DFT results

Compound	Space group	Functional	Energy width ΔE of the hyperbolic window [eV]	Average imaginary part of the interband relative permittivity (800–2500 nm)
Ta2NbBe9	R-3m, No. 166	r2SCAN	0.00	40
Ba2Cu2Ga	R-3m, No. 166	r2SCAN+rVV10	0.00	23
Sc4IrPd2Ag	R-3m	r2SCAN	0.00	33
SrY2AgAu2In3	Amm2	r2SCAN	0.00	35
YSc2Cu3	P4/mmm, No. 123	r2SCAN	0.00	30
Ca2Pd5Zn2Ga	P4/mbm, No. 127	r2SCAN	0.00	35
Ca2Pt6Si3	P-62m	r2SCAN	0.00	33
LaYAl6	R3m	r2SCAN	0.00	39
CaPtSi	Pnma, No. 62	r2SCAN	0.00	34
Ni2ZnIn2	Immm	r2SCAN	0.00	17
Sr3Pd3In8	Immm, No. 71	r2SCAN	0.00	33
NbMn3B2	P6/mmm, No. 191	r2SCAN	0.00	38